According to DFT (PBE), monoclinic O6 Si2 Sn1 [C2/c] has a volume of 13 Å3/atom.
At the DFT (PBE) level, a neutral Te vacancy (next to 2 Ti and 1 Zr) in a sheet of TiZrPTe2 (20-atom cell) (remark: doubtful) shows a vacuum work function of 4.7 eV.